DFT results

gaseous SiF4(NHMe2), name: (dimethylamine)tetrafluorosilicon | r2SCAN-D4//ωB97X-D3(BJ) (remark: not checked against measurements; the ion is at best metastable; a dipole-bound anion wouldn't show in this basis) | AEA (anion consists of loosely bound fragments) -0.44 eV